r2SCAN molecular dynamics run on Si(100)-2×1 fully covered by Br-Si-Si-Br dimers, one impact of a neutral 25 eV Ar atom, incident along the normal, aimed at a point 0.1 Å from the middle of the widest gap between the top atoms, on a line that passes 1.90 Å from Si 1.2 Å below the top and 0.15 Å from Si 2.5 Å below the top, slab at 0 K, depths below the host's highest atom, negative above it (remark: one trajectory, not a mean) finished: distance from the projectile to its nearest atom (at 1.2 fs) = 3.89 Å, distance from the projectile to its nearest atom (at 7.1 fs) = 3.43 Å, distance from the projectile to its nearest atom (at 13 fs) = 3.04 Å, distance from the projectile to its nearest atom (at 19 fs) = 2.76 Å, distance from the projectile to its nearest atom (at 25.1 fs) = 2.62 Å, distance from the projectile to its nearest atom (at 31.4 fs) = 2.66 Å